DFT results

## Rh [Fm-3m], cleavage through a sheet of Cr on Rh sites in the (111) plane, 4.0 Cr per nm² or 1 per 4 primitive cells of the plane, neutral cell, cut between atomic planes 2.19 Å apart
PBEsol on rescaled r²SCAN geometries results
remark: the same calculation in r2SCAN missed its lab check
change in relaxed work of separation per Cr atom (bulk-to-surface segregation energy, negative if embrittling): 0.32 eV
relative change in relaxed cleavage energy compared with the pristine crystal: 4.2 %